Calculated properties

Q: What does r2SCAN meta-GGA give for In₂IrPd₃Y₂ (space group P3m1)?
A: The volume is 20.0 Å³ per atom.

Q: What does r2SCAN meta-GGA give for Mg₂Rh₃Zr (space group P4/mmm)?
A: The resistivity times mean free path along worst axis is 18.7 ×10⁻¹⁶ Ω m².

Task: estimate the r2SCAN meta-GGA result for CaCu₅In (space group R3̄m).
Answer: field gradient Vzz (In) -3.49 ×10²¹ V/m², field gradient's asymmetry (In) 0.00, quadrupole coupling size (In) 65.1 MHz and highest NQR line (In) 10.8 MHz

Q: What does r2SCAN meta-GGA give for IrRh₆Sc (space group Fm3̄m)?
A: The energy of formation is -0.39 eV per atom.

Task: estimate the r2SCAN meta-GGA result for Cr₃P₄Pd (space group Pm).
Answer: states at the Fermi level per eV per atom of its element (Cr 3d) 0.89, states at the Fermi level per eV per atom of its element (Pd 4d) 0.47 and states at the Fermi level per eV per atom of its element (P 3p) 0.27

Task: estimate the r2SCAN meta-GGA result for TaCoGa (space group P-62m).
Answer: quadrupole coupling size (Ga) 24.0 MHz and highest NQR line (Ga) 12.2 MHz

Task: estimate the r2SCAN+rVV10 result for Cl₅InK₄ (space group C2/m).
Answer: energy above hull 33 meV/atom, cohesive energy 3.30 eV/atom and density 2.43 g/cm³

Task: estimate the r2SCAN meta-GGA result for Pd₂Pt₃Sn₂ (space group C2/m).
Answer: reflectance (450 nm) 54 %, reflectance (550 nm) 58 %, reflectance (633 nm) 59 % and reflectance (650 nm) 59 %

Task: estimate the r2SCAN+rVV10 result for BiDy₂Na₃Te₆ (space group C2/m).
Answer: volume 31.4 Å³ per atom

Q: What does r2SCAN+rVV10 give for AgKLa₂S₄ (space group Cmcm)?
A: The field gradient Vzz (K) is 0.64 ×10²¹ V/m², the field gradient's asymmetry (K) is 0.55, the quadrupole coupling size (K) is 0.928 MHz, the highest NQR line (K) is 0.487 MHz, the field gradient Vzz (Ag) is 2.69 ×10²¹ V/m² and the field gradient's asymmetry (Ag) is 0.96.

Q: What does r2SCAN meta-GGA give for AgAu4Sb (space group Cmmm)?
A: The interband ε2 (3 eV) is 9.4 and the interband ε2 (5 eV) is 5.6.

Q: What does r2SCAN meta-GGA give for Ga₃Ge₂O₁₄Pb₃Sb (space group P321)?
A: The bulk modulus is 98 GPa.

Q: What does HSE06 hybrid DFT give for Br₄CoLiNa (space group I4̄)?
A: The theoretical least direct gap is 4.39 eV.

Task: estimate the r2SCAN meta-GGA result for TiTaFeRu (space group F-43m).
Answer: nearest neighbours (Ta–Fe) 2.67 Å, nearest neighbours (Ta–Ru) 2.67 Å and nearest neighbours (Ti–Fe) 2.67 Å

Task: estimate the r2SCAN+U+rVV10 result for Br₆CsTlW (space group P3̄1c).
Answer: sizes of spin moments (with spin-orbit coupling, W) 1.37 μB and net spin moment (with spin-orbit coupling) 1.94 μB per formula unit

Task: estimate the r2SCAN meta-GGA result for AuCa₂Ga₃ (space group Cm).
Answer: mean Bader charge (Ca) 1.38 e, mean Bader charge (Au) -1.38 e and mean Bader charge (Ga) -0.46 e

Q: What does r2SCAN meta-GGA give for TmCu2In (space group Fm-3m)?
A: The shear modulus is 47.2 GPa, the Young's modulus is 122 GPa, the Poisson ratio is 0.30, the density is 9.87 g/cm³, the hydrostatic bulk modulus is 100 GPa and the universal anisotropy index is 0.43.

Task: estimate the r2SCAN meta-GGA result for Cm₆ReO₁₂ (space group R3̄).
Answer: theoretical band gap 0.65 eV

Task: estimate the r2SCAN+rVV10 result for DyPm₂Rb₃Te₆ (space group C2/m).
Answer: energy of formation -1.66 eV per atom

Task: estimate the HSE06 hybrid DFT result for In₂Se₂Te (space group I4₁md).
Answer: theoretical least direct gap 2.20 eV, theoretical band gap with spin-orbit coupling 2.02 eV and theoretical least direct gap with spin-orbit coupling 2.02 eV

Task: estimate the r2SCAN meta-GGA result for FeIr₆Rh₃ (space group P2₁/m).
Answer: theoretical band gap with spin-orbit coupling 0.00 eV

Q: What does r2SCAN meta-GGA give for Ba₄GeSb (space group Pnma)?
A: The states at the Fermi level per eV per atom of its element (Ba 5d) is 0.14, the states at the Fermi level per eV per atom of its element (Ge 4s) is 0.004, the states at the Fermi level per eV per atom of its element (Ge 4p) is 0.094, the states at the Fermi level per eV per atom of its element (Sb 5s) is 0.005 and the states at the Fermi level per eV per atom of its element (Sb 5p) is 0.020.

Task: estimate the r2SCAN meta-GGA result for AuCaGaSr (space group Amm2).
Answer: mean Bader charge (Sr) 1.32 e, mean Bader charge (Ca) 1.34 e, mean Bader charge (Au) -1.66 e and mean Bader charge (Ga) -1.01 e

Q: What does r2SCAN+rVV10 give for Cl₆Fr₂KTl (space group Fm3̄m)?
A: The electrons per atom (filled shells, K 3p) is 6.0, the band centre from the valence band top (filled shells, K 3p) is -10.90 eV, the electrons per atom (filled shells, Tl 6s) is 1.0, the band centre from the valence band top (filled shells, Tl 6s) is -5.54 eV, the electrons per atom (filled shells, Tl 6p) is 1.4 and the electrons per atom (filled shells, Cl 3p) is 5.6.

Task: estimate the r2SCAN meta-GGA result for Al₁₂BaIr₆ (space group R3̄m).
Answer: elastic constant (C11) 200 GPa, elastic constant (C12) 81.2 GPa, elastic constant (C13) 83.1 GPa, elastic constant (C33) 222 GPa, elastic constant (C44) 67.3 GPa and elastic constant (C14) -18.0 GPa

Q: What does r2SCAN meta-GGA give for CrLiS₄Sn (space group Imma)?
A: The band centre from the valence band top (filled shells, S 3p) is -2.19 eV.

Task: estimate the r2SCAN meta-GGA result for Mg₂Rh₃Sb (space group P3̄m1).
Answer: absorption of a small sphere in water (400 to 700 nm) 17 μm²/μm³ and absorption of a small sphere in water (700 to 1350 nm) 6.5 μm²/μm³

Task: estimate the r2SCAN meta-GGA result for Cu₃MnS₄ (space group Pmn2₁).
Answer: nearest neighbours (Mn–S) 2.24 Å and nearest neighbours (Cu–S) 2.25 Å

Q: What does r2SCAN+U give for reppiaite (H₄Mn₅O₁₂V₂)?
A: The largest spin moment within a sphere is 4.23 μB.

Task: estimate the r2SCAN meta-GGA result for VFeAu (space group I4mm).
Answer: energy of formation -0.06 eV per atom

Task: estimate the r2SCAN meta-GGA result for Y3AgGa3Ge2 (space group P-62m).
Answer: absorption of a small sphere in water (400 to 700 nm) 12 μm²/μm³ and absorption of a small sphere in water (700 to 1350 nm) 4.7 μm²/μm³

Task: estimate the r2SCAN meta-GGA result for Ru6Ga5Sb (space group Immm).
Answer: reflectance (450 nm) 45 %, reflectance (550 nm) 42 %, reflectance (633 nm) 33 % and reflectance (650 nm) 31 %